Formula & System & Method & Remark & Average H–F ICOHP of added H bonded to 1 F [eV] & Average H–F ICOBI of added H atoms coordinated to 1 F \\
\hline
fluorinated rutile GeO2(110), with 5.6 terminal F and 5.6 bridging F per nm², after adsorbing 1.9 HF per nm² & 1.07 nm² cell & r2SCAN+rVV10 & from a provisional projection; sensitive to the slab's thickness & -9.32 & 0.67 \\